Calculated properties

La₄Cu₂O₄S₃ (space group I4/mmm) / hybrid DFT (HSE06) / computed least direct gap: 3.06 eV
silver nitrate (space group R-3c) / hybrid DFT (HSE06) / computed least direct gap: 3.88 eV / density: 4.05 g/cm³ / energy above competing phases: -104 meV/atom; vs observed: AgNO3 (Pbca): density 4.352 g/cm³ (292 K)
NaAsTe2 (space group Cc) / hybrid DFT (HSE06) / computed least direct gap: 1.51 eV
NaGdTiGeO6 (space group Pc) / r2SCANh / computed least direct gap: 4.47 eV / density: 6.23 g/cm³
TlFeO₂ (space group I-42d) / hybrid DFT (HSE06) / computed least direct gap: 3.30 eV
Na₄Ba₃V₄O₁₅ (space group R-3m) / r2SCAN+U / computed least direct gap: 3.34 eV
Fe2O3 (space group Cmc21) / hybrid DFT (HSE06) / computed least direct gap: 4.29 eV / density: 3.34 g/cm³; vs observed: Fe2O3 (corundum, R-3c): smallest direct gap 2.58 eV (photoelectrochemical spectral response); Fe2O3 (hematite, R-3c): density 5.26 g/cm³ (from specific gravity)
cesium fluoride (space group F-43m) / DFT (PBE) / computed least direct gap: 5.00 eV
Ba₂La₂Co₄O₁₁ (space group Cmmm) / DFT (r2SCAN) / computed least direct gap: 0.50 eV
Ar4CsKTe (space group P-6m2) / hybrid DFT (HSE06) / computed least direct gap: 2.50 eV
Mg2CdAs2 (space group Pm) / hybrid DFT (HSE06) / computed least direct gap: 0.79 eV
K₂MgHfSe₄ (space group P2/m) / r2SCAN+rVV10 / computed least direct gap: 1.32 eV
BeWN₂ (space group Pbca) / r2SCANh / computed least direct gap: 2.29 eV / density: 10.32 g/cm³
Fe₃ZrF₁₃ (space group R-3m) / DFT (r2SCAN) / computed least direct gap: 2.52 eV
Ac2NiCoO6 (space group Fm-3m) / DFT (r2SCAN) / computed least direct gap: 0.84 eV
Cr₂V₃Se₆ (space group R3) / hybrid DFT (HSE06) / computed least direct gap: 1.44 eV